First-principles data

one-shot HSE06 on r2SCAN+rVV10 orbitals and geometries run on a free-standing (111) film of 6 cation layers cut from polar orthorhombic (Pca21) ZrO2, polar axis c, with 1 × (OH⁻ added on the positive face and H⁺ added on the negative face), doped with 2 Y for Zr and 1 O vacancy per 46 Å² cell, dopants in the outermost cation layer at the polarization's positive face (remark: not checked against measurements; includes a lasting rearrangement of the host) finished: solution energy (taking up bixbyite Y2O3 and giving off monoclinic ZrO2) = -0.854 eV per Y
optB88-vdW on rev-vdW-DF2 geometries run on bare (110)-oriented RuAl surface, ordered monolayer of the thiol C18H38S (R-SH → RS* + ½ H2, R = octadecyl), packing density 3.19 molecules/nm², 2 per supercell (remark: not checked against measurements; r2SCAN+rVV10's magnetism here may be an artefact; noisy by about 0.05 eV) finished: work function of the uncoated surface = 4.92 eV
LAK on r2SCAN geometries run on amorphous Ga-Zn-O with Ga:Zn = 1:5, O atom (of a hydroxyl; neighbours Zn at 1.92 Å (which has 4 O), Zn at 1.95 Å (4 O); H at 0.991 Å; 0.99 Å from the defect) at interstitial H (charge +1; as a hydroxyl; nearest metals Zn at 2.5 Å, Zn at 2.5 Å, Zn at 2.6 Å, Zn at 2.8 Å and Zn at 2.9 Å) (remark: such values missed their lab check; a learned potential made the glass; includes a lasting rearrangement of the glass) finished: quadrupole coupling C_Q of ¹⁷O = -5.64 MHz, field-gradient asymmetry η = 0.64
r2SCAN ΔSCF on r2SCAN+rVV10 geometries run on fluorinated (001) surface of monoclinic HfO2 with a bridging F coverage of 7.6 nm⁻², surface O atom (bonded to 2 Hf, and to Hf of the adsorbate; 0.2 Å below the adsorbate-free surface's top heavy atom) beside intact adsorbed Hf(NMe2)4, adsorbed at a surface density of 0.95 × 10¹⁴ per cm² (remark: its lab check passed, but had no case like this; one of several forms of this termination; the surface is metastable, as it has a lower form) finished: core-level O 1s binding energy (from the vacuum level of the adsorbate-free surface, calibrated to one measured line) = 536.18 eV, core-level O 1s binding-energy shift (relative to the substrate's own line) = -0.26 eV, initial-state part of the O 1s shift (relative to the substrate's own line) = -0.36 eV, final-state (screening) part of the O 1s shift (relative to the substrate's own line) = 0.10 eV
r2SCAN run on Cl_O defect in a-In-Ga-Zn-O with a cation ratio of In:Ga:Zn = 3:1:1, averaged over sites (remark: a learned potential made the glass; not checked against measurements; a lower hop is often missed; one hop doesn't show how mobile it is) finished: lowest single-hop barrier (charge +1, Cl moves to another place) = 1.78 eV
binary-encounter-Bethe (BEB) theory on G0W0 levels//ωB97X-D3(BJ) run on gaseous CF3CH2CHF2, name: 1,1,1,3,3-pentafluoropropane (remark: not checked against measurements) finished: total electron-impact ionization cross section at 15 eV = 0.0813 Å², total electron-impact ionization cross section at 20 eV = 1.37 Å², total electron-impact ionization cross section at 30 eV = 4.86 Å², total electron-impact ionization cross section at 50 eV = 8.87 Å², total electron-impact ionization cross section at 70 eV = 10.6 Å², total electron-impact ionization cross section at 100 eV = 11.4 Å²
ωB97M-V/C-PCM//B3LYP-D4 run on Si-O bond breaking by OH⁻(aq) in SiO2 modeled as a SiF3-OSiH3 cluster, associative pathway, 2 additional explicit waters, etchant concentration 1 mol/L (remark: this method missed its lab check; the change with temperature is unreliable) finished: log10 of the Eyring rate per bond in s⁻¹ (80 °C, 1 mol/L of etchant) = 1.6
RPBE + transition-state theory with a kT/h prefactor run on silicon dangling bond with three oxygen back bonds near the interface between SiO2 and Si(001) (model 2), 2.6 Å into the amorphous SiO2 from interface 1, total charge 0, reaction: Si-H + H2S → Si-SH + H2 (remark: one path at one site in one model; not checked against measurements) finished: log10 of the zero-point-corrected forward rate per second (at 125 °C) = -18.8, log10 of the zero-point-corrected forward rate per second (at 400 °C) = -5.6, log10 of the zero-point-corrected reverse rate per second (at 125 °C) = -14.7, log10 of the zero-point-corrected reverse rate per second (at 400 °C) = -3.2